Al2SiO5/GaN(0001) interface with a nearby oxygen vacancy, 5.0 Å into a-Al2SiO5, interface 1 = Ga-face (0001) GaN in contact with Al2SiO5, site bonded to 2 Al + 1 Si by DFT-HSE06 (remark: one site in one model; not converged with the cell's size; a lower structure may be missing; this method missed its lab check) -> (+2/0) charge transition level above the VBM of GaN 2.67 eV, trap level (+2/0) below EC of GaN 0.54 eV, Fermi level above the amorphous Al2SiO5 VBM at which charge states +2 and 0 have equal formation energy 3.53 eV, depth of the (+2/0) defect level below the conduction band edge of amorphous Al2SiO5 2.19 eV
molecular N2 trapped interstitially in an amorphous In/Ga/Zn oxide, In:Ga:Zn = 4:1:1, averaged over sites lining the voids by r2SCAN + transition-state theory (remark: a learned potential made the glass; not checked against measurements; a lower hop is often missed; one hop doesn't show how mobile it is) -> log10 k for the minimum-barrier hop of N2 to a new site (k in s⁻¹), q = 0, at 100 °C -13.3, log10 k for the minimum-barrier hop of N2 to a new site (k in s⁻¹), q = 0, at 250 °C -5.9, log10 k for the minimum-barrier hop of N2 to a new site (k in s⁻¹), q = 0, at 400 °C -1.8